{"formula": "CsBr(100) (Pm-3m) with a LaP(100) (Fm-3m) overlayer", "xc": "r2SCAN+rVV10 with HSE06 band edges", "valence band offset (LaP relative to CsBr) [eV]": 3.73, "conduction band offset (LaP relative to CsBr) [eV]": -1.76}
{"formula": "Pnma GdGaO3(001) on P-4m2 Si3Ge(112) [diamond structure (110)]", "xc": "r2SCAN+rVV10 with HSE06 band edges", "remark": "4f levels left out", "valence band offset (GdGaO3 relative to Si3Ge) [eV]": -3.97, "conduction band offset (GdGaO3 relative to Si3Ge) [eV]": 1.03}
{"formula": "CdSe(110) (F-43m) with an AgInSe2(110) (I-42d) overlayer", "xc": "HSE06 hybrid DFT", "remark": "not checked against measurements", "valence band offset (AgInSe2 relative to CdSe) [eV]": 0.39, "conduction band offset (AgInSe2 relative to CdSe) [eV]": -0.11}
{"formula": "Cu2HgSiSe4(110) (Pmn21) with a Zr3N4(100) (Pnma) overlayer", "xc": "r2SCAN+rVV10 with HSE06 band edges", "valence band offset (Zr3N4 relative to Cu2HgSiSe4) [eV]": -0.39, "conduction band offset (Zr3N4 relative to Cu2HgSiSe4) [eV]": 0.53}